{"compound": "vanadium(IV) oxide(R)", "method": "rev-vdW-DF2", "remark": "has imaginary modes; open d shells are described poorly without a U", "highest phonon frequency, without LO-TO splitting [cm-1]": 685, "zero-point energy [eV/atom]": 0.061, "vibrational entropy at 298 K per mole of formula units [J/(mol K)]": 64.4}
{"compound": "C14 TiZn₂", "method": "rev-vdW-DF2", "highest phonon frequency, without LO-TO splitting [cm-1]": 307, "zero-point energy [eV/atom]": 0.030, "vibrational entropy at 298 K per mole of formula units [J/(mol K)]": 99.2}
{"compound": "corundum divanadium trioxide", "method": "rev-vdW-DF2", "remark": "open d shells are described poorly without a U", "highest phonon frequency, without LO-TO splitting [cm-1]": 611, "zero-point energy [eV/atom]": 0.071, "vibrational entropy at 298 K per mole of formula units [J/(mol K)]": 77.2}
{"compound": "beta-ruthenium tetraphosphide", "method": "rev-vdW-DF2", "highest phonon frequency, without LO-TO splitting [cm-1]": 511, "zero-point energy [eV/atom]": 0.059, "vibrational entropy at 298 K per mole of formula units [J/(mol K)]": 95.4}
{"compound": "brookite titanium(IV) oxide", "space_group": "Pbca", "method": "rev-vdW-DF2", "highest phonon frequency, without LO-TO splitting [cm-1]": 861, "zero-point energy [eV/atom]": 0.070, "vibrational entropy at 298 K per mole of formula units [J/(mol K)]": 50.7}
{"compound": "Rh₅Si₃", "space_group": "Pbam", "method": "rev-vdW-DF2", "highest phonon frequency, without LO-TO splitting [cm-1]": 421, "zero-point energy [eV/atom]": 0.039, "vibrational entropy at 298 K per mole of formula units [J/(mol K)]": 235.7}
{"compound": "MoSi2-type Ti2Zn", "space_group": "I4/mmm", "method": "rev-vdW-DF2", "highest phonon frequency, without LO-TO splitting [cm-1]": 292, "zero-point energy [eV/atom]": 0.033, "vibrational entropy at 298 K per mole of formula units [J/(mol K)]": 96.2}
{"compound": "vanadium(V) chloride", "space_group": "P-1", "method": "rev-vdW-DF2", "remark": "has imaginary modes", "highest phonon frequency, without LO-TO splitting [cm-1]": 432, "zero-point energy [eV/atom]": 0.035, "vibrational entropy at 298 K per mole of formula units [J/(mol K)]": 206.2}
{"compound": "skutterudite IrP3", "space_group": "Im-3", "method": "rev-vdW-DF2", "highest phonon frequency, without LO-TO splitting [cm-1]": 506, "zero-point energy [eV/atom]": 0.057, "vibrational entropy at 298 K per mole of formula units [J/(mol K)]": 80.1}
{"compound": "2H Cu₃Al martensite", "method": "rev-vdW-DF2", "highest phonon frequency, without LO-TO splitting [cm-1]": 300, "zero-point energy [eV/atom]": 0.033, "vibrational entropy at 298 K per mole of formula units [J/(mol K)]": 124.8}
{"compound": "zinc(II) bromide", "space_group": "I4₁/acd", "method": "rev-vdW-DF2", "highest phonon frequency, without LO-TO splitting [cm-1]": 221, "zero-point energy [eV/atom]": 0.022, "vibrational entropy at 298 K per mole of formula units [J/(mol K)]": 134.5}
{"compound": "Pt₅P₂", "space_group": "C2/c", "method": "rev-vdW-DF2", "highest phonon frequency, without LO-TO splitting [cm-1]": 382, "zero-point energy [eV/atom]": 0.031, "vibrational entropy at 298 K per mole of formula units [J/(mol K)]": 251.4}
{"compound": "Ti7P4", "space_group": "C2/m", "method": "rev-vdW-DF2", "highest phonon frequency, without LO-TO splitting [cm-1]": 460, "zero-point energy [eV/atom]": 0.049, "vibrational entropy at 298 K per mole of formula units [J/(mol K)]": 242.8}
{"compound": "triniobium octaiodide", "space_group": "R-3m", "method": "rev-vdW-DF2", "remark": "open d shells are described poorly without a U", "highest phonon frequency, without LO-TO splitting [cm-1]": 252, "zero-point energy [eV/atom]": 0.023, "vibrational entropy at 298 K per mole of formula units [J/(mol K)]": 457.9}
{"compound": "Mo₄P₃", "space_group": "Pnma", "method": "rev-vdW-DF2", "highest phonon frequency, without LO-TO splitting [cm-1]": 457, "zero-point energy [eV/atom]": 0.047, "vibrational entropy at 298 K per mole of formula units [J/(mol K)]": 168.8}
{"compound": "PdAl₂", "space_group": "Fm-3m", "method": "rev-vdW-DF2", "highest phonon frequency, without LO-TO splitting [cm-1]": 286, "zero-point energy [eV/atom]": 0.037, "vibrational entropy at 298 K per mole of formula units [J/(mol K)]": 86.7}
{"compound": "wurtzite aluminium nitride", "method": "rev-vdW-DF2", "highest phonon frequency, without LO-TO splitting [cm-1]": 821, "zero-point energy [eV/atom]": 0.095, "vibrational entropy at 298 K per mole of formula units [J/(mol K)]": 21.0}
{"compound": "Ru₂B₃", "space_group": "P6₃/mmc", "method": "rev-vdW-DF2", "highest phonon frequency, without LO-TO splitting [cm-1]": 742, "zero-point energy [eV/atom]": 0.083, "vibrational entropy at 298 K per mole of formula units [J/(mol K)]": 68.5}
{"compound": "molybdenum oxide tribromide", "space_group": "P2₁/c", "method": "rev-vdW-DF2", "remark": "open d shells are described poorly without a U", "highest phonon frequency, without LO-TO splitting [cm-1]": 926, "zero-point energy [eV/atom]": 0.037, "vibrational entropy at 298 K per mole of formula units [J/(mol K)]": 183.2}
{"compound": "Ti₅P₃", "space_group": "Pnma", "method": "rev-vdW-DF2", "highest phonon frequency, without LO-TO splitting [cm-1]": 451, "zero-point energy [eV/atom]": 0.048, "vibrational entropy at 298 K per mole of formula units [J/(mol K)]": 186.8}
{"compound": "orthorhombic Ni₄B₃", "method": "rev-vdW-DF2", "highest phonon frequency, without LO-TO splitting [cm-1]": 767, "zero-point energy [eV/atom]": 0.063, "vibrational entropy at 298 K per mole of formula units [J/(mol K)]": 136.1}
{"compound": "molybdenum(IV) iodide", "space_group": "Cmc2₁", "method": "rev-vdW-DF2", "remark": "open d shells are described poorly without a U", "highest phonon frequency, without LO-TO splitting [cm-1]": 236, "zero-point energy [eV/atom]": 0.019, "vibrational entropy at 298 K per mole of formula units [J/(mol K)]": 233.0}
{"compound": "V4Zn5", "space_group": "I4/mmm", "method": "rev-vdW-DF2", "highest phonon frequency, without LO-TO splitting [cm-1]": 317, "zero-point energy [eV/atom]": 0.033, "vibrational entropy at 298 K per mole of formula units [J/(mol K)]": 285.1}
{"compound": "ScI3", "space_group": "R-3", "method": "rev-vdW-DF2", "highest phonon frequency, without LO-TO splitting [cm-1]": 250, "zero-point energy [eV/atom]": 0.019, "vibrational entropy at 298 K per mole of formula units [J/(mol K)]": 190.2}
{"compound": "Co2P", "space_group": "Pnma", "method": "rev-vdW-DF2", "remark": "a lower electronic state may exist", "highest phonon frequency, without LO-TO splitting [cm-1]": 452, "zero-point energy [eV/atom]": 0.047, "vibrational entropy at 298 K per mole of formula units [J/(mol K)]": 73.5}
{"compound": "rhodium bromide", "space_group": "C2/m", "method": "rev-vdW-DF2", "remark": "has imaginary modes", "highest phonon frequency, without LO-TO splitting [cm-1]": 251, "zero-point energy [eV/atom]": 0.027, "vibrational entropy at 298 K per mole of formula units [J/(mol K)]": 150.1}
{"compound": "monoclinic Nb₆C₅", "method": "rev-vdW-DF2", "highest phonon frequency, without LO-TO splitting [cm-1]": 691, "zero-point energy [eV/atom]": 0.072, "vibrational entropy at 298 K per mole of formula units [J/(mol K)]": 191.2}
{"compound": "ruthenium monophosphide", "space_group": "Pnma", "method": "rev-vdW-DF2", "remark": "has imaginary modes", "highest phonon frequency, without LO-TO splitting [cm-1]": 436, "zero-point energy [eV/atom]": 0.044, "vibrational entropy at 298 K per mole of formula units [J/(mol K)]": 56.0}
{"compound": "platinum(IV) fluoride", "space_group": "Fdd2", "method": "rev-vdW-DF2", "remark": "has imaginary modes", "highest phonon frequency, without LO-TO splitting [cm-1]": 641, "zero-point energy [eV/atom]": 0.056, "vibrational entropy at 298 K per mole of formula units [J/(mol K)]": 122.5}
{"compound": "heptascandium decachloride", "space_group": "C2/m", "method": "rev-vdW-DF2", "remark": "has imaginary modes; open d shells are described poorly without a U", "highest phonon frequency, without LO-TO splitting [cm-1]": 366, "zero-point energy [eV/atom]": 0.034, "vibrational entropy at 298 K per mole of formula units [J/(mol K)]": 544.7}
{"compound": "Ru4Al13", "space_group": "C2/m", "method": "rev-vdW-DF2", "highest phonon frequency, without LO-TO splitting [cm-1]": 446, "zero-point energy [eV/atom]": 0.045, "vibrational entropy at 298 K per mole of formula units [J/(mol K)]": 427.8}
{"compound": "diplatinum silicide", "space_group": "I4/mmm", "method": "rev-vdW-DF2", "highest phonon frequency, without LO-TO splitting [cm-1]": 396, "zero-point energy [eV/atom]": 0.034, "vibrational entropy at 298 K per mole of formula units [J/(mol K)]": 101.9}